| Crystal | Space group | System | Functional | Remark | Result |
|---|---|---|---|---|---|
| gaseous Sn(NEtMe)⁺ | - | cation of: (ethylmethylamido)tin | ωB97M-V//ωB97X-D3(BJ) | - | ground-state spin multiplicity 1 |
| the gas-phase reaction TiCpEt3 → TiCpHEt2 + C2H4 | - | - | PBE0-D3(BJ) | not checked against measurements | reaction enthalpy at 298 K 130.9 kJ/mol; reaction entropy at 298 K and 1 bar 143 J/(mol K) |
| ion-pair production in the gas phase (e + YCl2Br → YCl2⁺ + Br⁻ + e) | - | - | r²SCAN-D4//ωB97X-D3(BJ) | not checked against measurements | thermochemical threshold energy at 0 K 7.89 eV |
| gaseous SeCl(OtBu) | - | - | PBE0-D3(BJ) | - | Se-Cl distance (centre to ligand) 2.174 Å; Se-O distance (centre to ligand) 1.760 Å; intrinsic atomic orbital charge on the central Se 0.53 e; Bader charge on the central Se 0.81 e |
| amorphous In-Ga-Zn oxide (In:Ga:Zn = 4:2:3) | - | O atom (bonded to 2 In and 1 Ga; 2.77 Å from the defect) at interstitial H (charge -1; as H on metal; nearest metals Ga at 1.8 Å, In at 1.8 Å, Zn at 2.5 Å, In at 2.8 Å and Ga at 2.8 Å) | HSE06 on r²SCAN geometries | such values missed their lab check; a learned potential made the glass; usually not the lowest form at this charge | quadrupole coupling C_Q of ¹⁷O 6.52 MHz |
| bare Cu(111) slab | - | reaction [CH3O3S]* + HfCl4 → Cl* + [CH3O3S]HfCl3* at a full inhibitor layer of methanesulfonic acid (bound by MeSO3H → CH3SO3* + ½ H2; 5.4 per nm²), cell footprint 1.48 nm², gas pressure set to 10 Pa | transition-state theory on rev-vdW-DF2//r²SCAN+rVV10 | not checked against measurements; the reference layer relaxed to a lower form; with estimated vibrations | log10 of the rate constant of the reaction from the adsorbed state in s⁻¹ (250 °C) -0.3 |
| tetragonal TlCu4S3 | No. 123 | r²SCAN geometry | HSE06 | - | product ρλ of resistivity and mean free path (constant mean free path, along a) 21.6 ×10⁻¹⁶ Ω m²; product ρλ of resistivity and mean free path (constant mean free path, along c) 97.8 ×10⁻¹⁶ Ω m²; product ρλ of resistivity and mean free path (constant mean free path, from the conductivity's mean over directions) 29.2 ×10⁻¹⁶ Ω m² |
| Cu(hfac)(vtms) adsorbed on Al-terminated θ-CuAl2(001) | - | hfac: hexafluoroacetylacetonate, vtms: vinyltrimethylsilane, SiC5H12 | detailed balance with unit sticking on rev-vdW-DF2 | this method missed its lab check on binding energies | log10 of the desorption rate constant in s⁻¹ (200 °C) -16.0; log10 of the desorption rate constant in s⁻¹ (300 °C) -9.8; log10 of the desorption rate constant in s⁻¹ (400 °C) -5.5 |
| Si–N bond cleavage in the silicon oxynitride cluster model Si(OSiH3)3-NHSiH3 by HF in aqueous solution | - | associative pathway, 3 additional explicit waters, etchant concentration 1 mol/L | ωB97M-V/SMD//B3LYP-D4 | this method missed its lab check; ωB97M-V's Si-N barriers are far below those from measured etch rates | Gibbs energy barrier at 25 °C (largest rise from the reactants or any minimum reached first) 57.9 kJ/mol; log10 of the Eyring rate per bond in s⁻¹ (25 °C, 1 mol/L of etchant) 2.7; log10 of the second-order Eyring rate constant per bond in L mol⁻¹ s⁻¹ (25 °C, dilute limit) 2.7 |
| zincblende SiC | - | boron at the carbon position (B_C), defects of charge -1 at 1×10²⁰ cm⁻³, 300 K, single-mode relaxation time approximation, no scattering by free electrons or holes | r²SCAN + T-matrix and Boltzmann transport | this method missed its lab check on dopants that give free carriers; the defect's scattering is probably a little low; the change in the bonds probably reaches beyond the atoms calculated | phonon frequency (below which 50% of the heat is carried) 4.9 THz; phonon mean free path (below which 50% of the heat is carried) 660 nm |
| hydrogenated amorphous silicon carbonitride (SiCN:H) with 39% H (modelled as Si36N22C28H54) | - | reaction Si-N + CH3OH → Si-OCH3 + H-N of one molecule with one Si-N bond, at one 1.76 Å bond picked as typical, with the attacked Si bonded to 4 N, and the leaving N to 1 H and 2 Si at angles of 112° and 113° to the bond | r²SCAN+rVV10 | the glass is a bond-switching model | zero-point correction to the energy of the molecule beside the bond before it reacts (relative to the free gas and the empty glass) 0.05 eV |
| splitting of an adsorbed N2H4 molecule into 2 NH2 adspecies on Mo(111) | - | - | rev-vdW-DF2 | - | N-N distance in the transition state (breaking bond) 1.74 Å; magnitude of the transition state's imaginary frequency (rigid slab) 596 cm-1; net Bader charge on the adsorbate in the transition state -0.25 e; zero-point correction to the forward barrier -0.09 eV |